Computed values

compound	space group	method	mean atomic volume [Å³ per atom]
MoV9	C2/m	DFT-PBEsol	13.2
As3In5P2	C2	DFT-r2SCAN	27.4
Se10Ta4W	Cm	rVV10	22.5
Mg4STe3	Cm	LAK	31.3
Al2GaInP3Sb	Amm2	DFT-HSE06	23.7
CsKS	Pnma	DFT-r2SCAN	35.1
MgPd2Zn	Immm	DFT-PBEsol	14.5
CaSnN2	R-3m	DFT-PBEsol	13.0